crystal, symmetry, system, method, remark, result
InGaZnO4 in the amorphous phase, -, "O atom (of a hydroxyl; neighbours Zn at 2.08 Å (which has 4 O), In at 2.22 Å (6 O), Zn at 2.26 Å (5 O); H at 0.969 Å; 0.97 Å from the defect) at interstitial H (charge -1; as a hydroxyl; nearest metals Zn at 2.4 Å, Zn at 2.5 Å, In at 2.6 Å, Zn at 3.0 Å and Ga at 3.4 Å)", HSE06 ΔSCF on r²SCAN geometries, "a learned potential made the glass; metals trap two of the electrons, and in HSE06 such forms are almost never as stable as charge +1; without the cell's charged background, about 0.2 eV higher per unit of positive charge", "EB(O 1s) − ⟨EB(O 1s, defect-free film)⟩ 1.14 eV"
amorphous oxide with a metal composition of In:Ga:Zn = 1:3:6, -, "O atom (neighbours Zn at 1.92 Å (which has 3 O), Ga at 1.95 Å (3 O), Zn at 2.03 Å (4 O), In at 2.33 Å (6 O); 2.22 Å from the defect) at an O vacancy holding one H (charge -1; as H on metal; the missing O was bonded to 2 In, 1 Ga and 1 Zn; nearest metals In at 2.0 Å, Zn at 2.0 Å, Ga at 2.5 Å, In at 2.6 Å and Zn at 3.1 Å)", HSE06 ΔSCF on r²SCAN geometries, "not checked against measurements; a learned potential made the glass; the structure isn't a minimum in HSE06; metals trap two of the electrons, and in HSE06 such forms are almost never as stable as charge +1; includes a lasting rearrangement of the glass; without the cell's charged background, about 0.2 eV higher per unit of positive charge", "EB(O 1s) − ⟨EB(O 1s, defect-free film)⟩ -0.39 eV"
Al2O3 layer on the (0001) surface of GaN, -, O atom (bonded to 3 Al at 1.73 to 1.84 Å; 1.4 Å from the defect's centre; 3.6 Å into the amorphous Al2O3 from the interface at the Ga face (0001) of GaN) at an O vacancy (charge +2; 2.7 Å into the amorphous Al2O3 from the interface at the Ga face (0001) of GaN) in a stack, PBEsol ΔSCF on HSE06 geometries, atoms' shifts narrowly missed their lab check; one small model of the interface; the glass has partly ordered; includes a wider rearrangement of the stack; atoms move off their sites, oxygen 1s binding energy minus its average over the interior of the amorphous Al2O3 lacking the defect 0.71 eV; initial-state contribution to the O 1s core-level shift relative to the mean line position inside defect-free amorphous Al2O3 0.73 eV; core-hole screening part of the oxygen 1s XPS peak shift from the mean position inside the defect-free amorphous Al2O3 layer -0.02 eV
Al2O3 on the cation-terminated In0.5Ga0.5As(001) surface, -, O atom (bonded to 2 Al at 1.75 to 1.91 Å and 1 Ga at 2.00 Å; 4.4 Å from the defect's centre; 2.5 Å into the amorphous Al2O3 from the interface) at an As vacancy (charge +1; 1.9 Å into the In0.5Ga0.5As from the interface) in a stack, r²SCAN ΔSCF on HSE06 geometries, atoms' shifts narrowly missed their lab check; one small model of the interface; the alloy is an ordered stand-in, oxygen 1s binding energy minus its average over the interior of the amorphous Al2O3 lacking the defect -0.60 eV
nitrided Si(001)/SiO2 stack, -, O atom (bonded to 2 Si at 1.61 to 1.64 Å with an angle of 149°; 2.0 Å from the defect's centre; 0.3 Å into the amorphous SiO2 from the interface) at a regular Si-Si bond with added 2 H (charge 0; 1.3 Å into the Si from the interface) in a stack, PBEsol ΔSCF on HSE06 geometries, atoms' shifts narrowly missed their lab check; one small model of the interface, O 1s chemical shift relative to the same atom in the absence of the defect 0.16 eV; contribution of initial-state effects to the oxygen 1s XPS shift compared with the same atom without the defect 0.02 eV; final-state relaxation contribution to the O 1s BE shift vs. the same atom with no defect 0.14 eV
amorphous ZrO2 on an amorphous Al2O3 substrate, -, O atom (bonded to 3 Al at 1.81 to 1.83 Å; 2.4 Å from the defect's centre; 3.9 Å into the amorphous Al2O3 from the interface) at an O vacancy (charge 0; 5.2 Å into the amorphous Al2O3 from the interface) in a stack, PBEsol ΔSCF on HSE06 geometries, atoms' shifts narrowly missed their lab check; one small model of the interface; includes this model's interface dipole, oxygen 1s binding energy minus its average over the interior of the amorphous ZrO2 lacking the defect 0.95 eV; initial-state contribution to the O 1s core-level shift relative to the mean line position inside defect-free amorphous ZrO2 -0.12 eV; core-hole screening part of the oxygen 1s XPS peak shift from the mean position inside the defect-free amorphous ZrO2 layer 1.07 eV
amorphous HfO2 on amorphous InGaZnO4, -, O atom (bonded to 3 In at 2.08 to 2.29 Å; 2.6 Å from the defect's centre; 4.2 Å into the amorphous InGaZnO4 from the interface) at an O vacancy (charge 0; 5.2 Å into the amorphous InGaZnO4 from the interface) in a stack, HSE06 ΔSCF, atoms' shifts narrowly missed their lab check; one small model of the interface, O 1s chemical shift relative to the same atom in the absence of the defect -0.12 eV
clean Ru(0001), -, "O atom (in C9H10O3Ru; bonded to C, and to Ru of the surface) of reacted tricarbonyl(2,3-dimethylbutadiene)ruthenium (split into C8H10O2Ru (on Ru) and CO (on Ru)), surface coverage 0.99 nm⁻²", r²SCAN ΔSCF on r²SCAN+rVV10 geometries, not checked against measurements; other products may be lower, "ΔEB(O 1s) with Φ of the adsorbate-free surface added, referenced to the O site bonded to C in gaseous Ru(2,3-dimethylbutadiene)(CO)3 -3.50 eV; initial-state part of the O 1s shift (relative to O bonded to C in gaseous Ru(dmbd)(CO)3, after adding the adsorbate-free surface's work function) -0.32 eV; final-state (screening) part of the O 1s shift (relative to O bonded to C in gaseous Ru(dmbd)(CO)3, after adding the adsorbate-free surface's work function) -3.18 eV"
hydroxylated α-Al2O3(0001) termination with 15.3 μ-OH/nm², -, "O atom (in AlHO; bonded to H and Al) of the adsorbed product of the step (O)2AlMe* + H2O → (O)2Al(OH)* + CH4 (earlier: AlMe3 monomer binds at O-H and loses Me as CH4, then the grafted group loses Me as CH4 to another O-H), surface coverage 0.73 nm⁻²", r²SCAN ΔSCF on r²SCAN+rVV10 geometries, not checked against measurements; the product may have lower forms, O 1s core-level shift with respect to O bound to 2 H atoms in gaseous H2O -3.72 eV; O 1s initial-state shift vs. O bound to 2 H in H2O(g) -1.74 eV; final-state contribution to the O 1s core-level shift relative to O bonded to 2 H in gas-phase H2O -1.98 eV
In-Zn-O in the amorphous phase (In:Zn at. ratio 5:1), -, "O atom (neighbours Zn at 1.98 Å (which has 4 O), In at 2.09 Å (5 O), In at 2.30 Å (6 O), In at 2.31 Å (5 O); 2.71 Å from the defect) at interstitial H (charge -1; as H on metal; nearest metals In at 1.8 Å, In at 2.6 Å, In at 2.7 Å, In at 3.0 Å and In at 3.1 Å)", HSE06 ΔSCF on r²SCAN geometries, "not checked against measurements; a learned potential made the glass; usually not the lowest form at this charge; without the cell's charged background, about 0.2 eV higher per unit of positive charge", "EB(O 1s) − ⟨EB(O 1s, defect-free film)⟩ 0.07 eV"
layer of (100)-oriented o-HfO2 with an amorphous SiO2 underlayer, -, O atom (bonded to 2 Si at 1.58 to 1.82 Å with an angle of 89°; 2.4 Å from the defect's centre; 2.3 Å into the amorphous SiO2 from the interface) at interstitial O (charge -2; 4.1 Å into the amorphous SiO2 from the interface) in a stack, PBEsol ΔSCF on HSE06 geometries, atoms' shifts narrowly missed their lab check; one small model of the interface; atoms move off their sites; not converged with the cell's size, O 1s chemical shift relative to the same atom in the absence of the defect -3.01 eV; contribution of initial-state effects to the oxygen 1s XPS shift compared with the same atom without the defect -2.47 eV
amorphous In2O3, -, "O atom (neighbours In at 2.11 Å (which has 5 O), In at 2.13 Å (6 O), In at 2.16 Å (6 O), In at 2.44 Å (5 O)), defect-free, quenched sample 4", HSE06 ΔSCF on r²SCAN geometries, not checked against measurements; a learned potential made the glass, "EB(O 1s) − ⟨EB(O 1s, defect-free film)⟩ 0.03 eV"
amorphous oxide with a metal composition of In:Ga:Zn = 3:1:2, -, "O atom (neighbours Ga at 1.85 Å (which has 4 O), Zn at 2.04 Å (4 O), In at 2.19 Å (6 O)), defect-free quenched configuration #1", HSE06 ΔSCF on r²SCAN geometries, not checked against measurements; a learned potential made the glass, "EB(O 1s) − ⟨EB(O 1s, defect-free film)⟩ -0.20 eV"
amorphous Ga-Zn oxide (Ga:Zn = 1:2), -, "O atom (neighbours Ga at 1.83 Å (which has 4 O), Ga at 1.83 Å (4 O), Ga at 2.08 Å (5 O)), defect-free, quenched sample 1", HSE06 ΔSCF on r²SCAN geometries, not checked against measurements; a learned potential made the glass, "EB(O 1s) − ⟨EB(O 1s, defect-free film)⟩ 0.26 eV"
Ga-Zn-O in the amorphous phase (Ga:Zn at. ratio 2:1), -, "O atom (neighbours Ga at 1.87 Å (which has 5 O), Ga at 1.92 Å (3 O), Zn at 1.93 Å (4 O); 3.07 Å from the defect) at an O vacancy (charge 0; the missing O was bonded to 3 Ga; nearest metals Ga at 1.6 Å, Ga at 1.7 Å, Ga at 2.4 Å, Ga at 2.8 Å and Zn at 3.1 Å)", r²SCAN ΔSCF, not checked against measurements; a learned potential made the glass; includes a lasting rearrangement of the glass, "EB(O 1s) − ⟨EB(O 1s, defect-free film)⟩ -1.14 eV"
amorphous oxide with a metal composition of In:Ga:Zn = 2:2:1, -, "O atom (of a hydroxyl; neighbours Zn at 2.08 Å (which has 4 O), Zn at 2.08 Å (5 O), In at 2.18 Å (5 O); H at 0.988 Å; 0.99 Å from the defect) at interstitial H (charge +1; as a hydroxyl; nearest metals Zn at 2.5 Å, Zn at 2.6 Å, Ga at 2.7 Å, In at 2.7 Å and In at 2.9 Å)", LAK ΔSCF on r²SCAN geometries, "a learned potential made the glass; without the cell's charged background, about 0.2 eV higher per unit of positive charge", "EB(O 1s) − ⟨EB(O 1s, defect-free film)⟩ 1.50 eV"
OH-terminated m-ZrO2(-111) (4.5 bridging OH nm⁻²), -, "O atom (bonded to C, and to Zr of the surface; accepting an H bond from O) of intact adsorbed acetylacetone (enol), surface coverage 0.75 nm⁻²", r²SCAN ΔSCF on r²SCAN+rVV10 geometries, "not checked against measurements; at best metastable, as a reacted form is lower; a bond of the surface opens", ΔEB(O 1s) vs. C-bound O in Hacac(g) -1.27 eV; initial-state part of the O 1s shift (relative to O bonded to C in gaseous Hacac) 0.03 eV; final-state (screening) part of the O 1s shift (relative to O bonded to C in gaseous Hacac) -1.30 eV
amorphous oxide with a metal composition of In:Ga:Zn = 4:2:3, -, "O atom (neighbours Zn at 2.09 Å (which has 4 O), In at 2.16 Å (5 O), In at 2.17 Å (6 O), In at 2.22 Å (5 O); 2.58 Å from the defect) at an O vacancy holding one H (charge +1; as H on metal; the missing O was bonded to 3 In and 1 Zn; nearest metals In at 2.1 Å, In at 2.3 Å, Zn at 2.4 Å, In at 2.7 Å and Zn at 3.1 Å)", r²SCAN ΔSCF, "not checked against measurements; a learned potential made the glass; without the cell's charged background, about 0.2 eV higher per unit of positive charge", "EB(O 1s) − ⟨EB(O 1s, defect-free film)⟩ -0.19 eV"
amorphous SiO2 on an amorphous InGaZnO4 substrate, -, "O atom (bonded to 1 Si at 1.65 Å, 1 Ga at 1.96 Å and 1 Zn at 2.03 Å; 0.5 Å into the amorphous InGaZnO4 from the interface) in a stack", PBEsol ΔSCF on HSE06 geometries, atoms' shifts narrowly missed their lab check; one small model of the interface, O 1s CLS vs. mean BE inside a-InGaZnO4 1.22 eV; initial-state O 1s CLS (vs. a-InGaZnO4 interior average) 0.44 eV; O 1s final-state shift vs. the mean BE inside the a-InGaZnO4 layer 0.78 eV
amorphous oxide with a metal composition of In:Ga:Zn = 5:1:6, -, "O atom (neighbours Zn at 1.92 Å (which has 4 O), In at 2.15 Å (5 O), In at 2.25 Å (6 O), In at 2.33 Å (6 O)), defect-free quenched configuration #4", HSE06 ΔSCF on r²SCAN geometries, not checked against measurements; a learned potential made the glass, "EB(O 1s) − ⟨EB(O 1s, defect-free film)⟩ 0.11 eV"
(0001) face of beta-Si3N4 bearing 6.0 NH2 and 6.0 NH species per square nanometre, -, "O atom (bonded to C and Al; accepting 2 H bonds from N) of intact adsorbed AlMe2(OiPr), surface coverage 0.67 nm⁻²", PBEsol ΔSCF on r²SCAN+rVV10 geometries, not checked against measurements, O 1s core-level shift (CLS) referenced to the O with bonded neighbors C and Al in the free Me2Al(OiPr) molecule -2.16 eV
"p(2×2)-O/Ir(111) (0.25 ML, fcc hollow)", -, "O atom (in C4H10AlO; bonded to C and Al, and to Ir of the surface) of reacted AlMe2(OiPr) (split into C4H10AlO (on Ir and O) and CH3 (on O)), surface coverage 0.98 nm⁻²", PBEsol ΔSCF on r²SCAN+rVV10 geometries, not checked against measurements; other products may be lower, "core-level O 1s binding-energy shift (relative to O bonded to C and Al in gaseous AlMe2(OiPr), after adding the adsorbate-free surface's work function) -0.17 eV"
amorphous oxide with a metal composition of In:Ga:Zn = 10:1:1, -, "O atom (neighbours Ga at 1.88 Å (which has 4 O), In at 2.09 Å (5 O), In at 2.18 Å (5 O), In at 2.58 Å (6 O); 2.48 Å from the defect) at an O vacancy (charge +2; the missing O was bonded to 3 In; nearest metals In at 2.3 Å, In at 2.3 Å, In at 2.5 Å, In at 3.1 Å and In at 3.2 Å)", r²SCAN ΔSCF, "not checked against measurements; a learned potential made the glass; without the cell's charged background, about 0.2 eV higher per unit of positive charge", "EB(O 1s) − ⟨EB(O 1s, defect-free film)⟩ 0.67 eV"
4H-SiC, P63mc, "interstitial O next to interstitial O, 4H polytype, charge 0, on the C site with 4 Si at 1.88 to 1.90 Å, atom: O with 1 C at 1.42 Å and 2 Si at 1.69 to 1.90 Å, part of the defect", PBEsol ΔSCF on r²SCAN geometries, such values missed their lab check, O 1s XPS chemical shift vs. O on the C site (q = +2) -1.02 eV
amorphous Al2O3 on monolayer MoS2, -, O atom (bonded to 4 Al at 1.87 to 2.25 Å; 3.1 Å into the amorphous Al2O3 from the interface) in a stack, HSE06 ΔSCF on HSE06+D3(BJ) geometries, atoms' shifts narrowly missed their lab check; one small model of the interface, O 1s CLS vs. mean BE inside a-Al2O3 -0.50 eV
"bare NiSi(010), in the setting Pnma, whose b is the shortest axis", -, "O atom (bonded to C, and to Si of the surface) of intact adsorbed acetone, coverage 0.89 per nm²", PBEsol ΔSCF on r²SCAN+rVV10 geometries, "not checked against measurements; the thin slab distorts; the surface is metastable, as it has a lower form", "core-level O 1s binding-energy shift (relative to O bonded to C in gaseous acetone, after adding the adsorbate-free surface's work function) -2.08 eV"
wurtzite ZnO, -, "complex of a lithium dopant on a zinc site and a tin dopant on a zinc site, charge +1, atom: O with 1 Sn at 1.97 Å, 2 Zn at 1.98 Å and 1 Li at 2.07 Å, 2.0 Å from the defect", PBEsol ΔSCF on r²SCAN geometries, such values missed their lab check, O 1s core-level binding energy shift from the defect-free crystal 0.56 eV
(101)-oriented α-cristobalite SiO2 with a single-silanol surface concentration of 4.9 × 10¹⁴ cm⁻², -, "O atom (in a molecule with no bond to the surface; bonded to 2 H; accepting 2 H bonds from O, donating an H bond to O) of intact adsorbed H2O, surface coverage 0.61 nm⁻²", HSE06 ΔSCF on r²SCAN+rVV10 geometries, not checked against measurements, O 1s core-level shift with respect to O bound to 2 H atoms in gaseous H2O -0.11 eV
amorphous Ta2O5 film with TiN(001) top and bottom electrodes and 5.2 × 10¹⁴ cm⁻² of extra oxygen, -, O atom (bonded to 2 Ta at 1.92 to 2.08 Å and 1 Ti at 2.59 Å; 2.4 Å into the amorphous Ta2O5 from the electrode's outer plane) in a stack, LAK ΔSCF on r²SCAN geometries, atoms' shifts narrowly missed their lab check; one small model of the interface; the shift's zero is unsure by a few tenths of an eV, O 1s peak shift toward higher binding energy from the average position in a-Ta2O5 at 3 to 5.5 Å from the metal surface 0.19 eV
amorphous oxide with a metal composition of In:Ga:Zn = 2:1:1, -, "O atom (neighbours Zn at 2.04 Å (which has 4 O), In at 2.18 Å (5 O), In at 2.20 Å (5 O), In at 2.25 Å (6 O)), defect-free quenched configuration #3", HSE06 ΔSCF on r²SCAN geometries, not checked against measurements; a learned potential made the glass, "EB(O 1s) − ⟨EB(O 1s, defect-free film)⟩ 0.13 eV"
0.5 ML O(3-fold hollow)/Mo(110)-(2×1), -, "O atom (bonded to C, and to 2 Mo of the surface) of intact adsorbed butanal, surface coverage 0.89 nm⁻²", RPBE ΔSCF on r²SCAN+rVV10 geometries, not checked against measurements, "core-level O 1s binding-energy shift (relative to O bonded to C in gaseous butanal, after adding the adsorbate-free surface's work function) -2.06 eV"
amorphous oxide with a metal composition of In:Ga:Zn = 1:1:4, -, O atom (of those within 4 Å) whose 1s level changes most at an O vacancy holding one H (charge -1; with two electrons trapped on metals), LAK ΔSCF on r²SCAN geometries, "not checked against measurements; a learned potential made the glass; without the cell's charged background, about 0.2 eV higher per unit of positive charge; most sites may ionize in a larger cell; some sites include a lasting rearrangement of the glass; most sites are probably less stable than at charge +1", "site-averaged O 1s CLS (12 sites, site BE minus mean O BE in the defect-free film) -0.51 eV; O 1s core-level binding energy shift relative to the O average in the defect-free film (minimum over 12 sites) -1.47 eV; O 1s chemical shift with respect to the average O 1s binding energy in the defect-free film, highest of 12 sites 0.35 eV"